{"formula": "ZnInGaO4", "sg": "R3m", "case": "Si on In's site, ordered model, charge +1, no free-carrier scattering, 1e20 defects/cm³", "xc": "r²SCAN + T-matrix and Boltzmann transport", "remark": "this method missed its lab check on dopants that give free carriers; the defect's scattering is probably a little low; the real, disordered material conducts heat much less well", "lattice thermal conductivity along the c axis at 300 K [W m⁻¹ K⁻¹]": 15.9}
{"formula": "4H-SiC", "sg": "P63mc", "case": "Ca on C's site, 4H polytype, hexagonal (h) C site, charge +2, Ca relaxed off the site, no free-carrier scattering, 1e20 defects/cm³", "xc": "PBEsol (partly with r²SCAN force constants) + T-matrix and Boltzmann transport", "remark": "the same calculation in r2SCAN missed its lab check on dopants that give free carriers; the defect's scattering is probably a little low; may not be converged in the phonon mesh; rough, as its electronic state depends on the k-points", "phonon thermal conductivity normal to the c-axis at 300 K [W m⁻¹ K⁻¹]": 139, "lattice thermal conductivity along the c axis at 300 K [W m⁻¹ K⁻¹]": 126}
{"formula": "w-AlN", "case": "Ti at an interstitial site (Tiᵢ), charge state +2, 2 unpaired electrons, free-carrier scattering neglected, defect concentration 1 × 10²⁰ cm⁻³, directionally averaged", "xc": "HSE06 (partly with r²SCAN force constants) + T-matrix and Boltzmann transport", "remark": "the same calculation in r2SCAN missed its lab check on dopants that give free carriers; the defect's scattering is probably a little low; leaves out scattering by the defect's spin or reorientation", "kL (T = 300 K, boundary scattering length 20 nm) [W m⁻¹ K⁻¹]": 25.0, "kL (T = 300 K, boundary scattering length 100 nm) [W m⁻¹ K⁻¹]": 49.3, "kL (T = 300 K, boundary scattering length 1000 nm) [W m⁻¹ K⁻¹]": 86.7}
{"formula": "cubic AsIn", "sg": "F4̄3m, #216", "case": "Mn replacing In (Mn_{In}), 1 × 10^20 defects per cm^3, each with charge -1 and 5 unpaired electrons, no phonon scattering by free carriers", "xc": "HSE06 (partly with r²SCAN force constants) + T-matrix and Boltzmann transport", "remark": "the same calculation in r2SCAN missed its lab check on dopants that give free carriers; the defect's scattering is probably a little low; leaves out scattering by the defect's spin or reorientation; the change in the bonds probably reaches beyond the atoms calculated", "κ_lat at 300 K with the defect modeled as a pure force-constant perturbation [W m⁻¹ K⁻¹]": 21.9}